Simulation summary

Q: What does r2SCAN give for AlLa3O6 (Cmc2_1)?
A: The density ρ is 5.76 g/cm³, the energy above the lowest-energy combination of other phases is 23 meV per atom and the cohesion energy is 6.87 eV atom⁻¹.

Task: estimate the r2SCAN result for Sn3Pd4Sr2 (P-62m).
Answer: density ρ 7.69 g/cm³, energy above the lowest-energy combination of other phases 51 meV per atom, cohesion energy 4.00 eV atom⁻¹ and N(E_F) 0.54 per eV per atom

Q: What does r²SCAN+rVV10 give for ZnHgMg2S4 (I-42m)?
A: The density ρ is 4.12 g/cm³, the energy above the lowest-energy combination of other phases is 44 meV per atom and the cohesion energy is 3.39 eV atom⁻¹.

Q: What does r²SCAN+rVV10 give for SnGd2I2 (P-3m1)?
A: The density ρ is 6.34 g/cm³, the energy above the lowest-energy combination of other phases is -10 meV per atom and the cohesion energy is 4.27 eV atom⁻¹.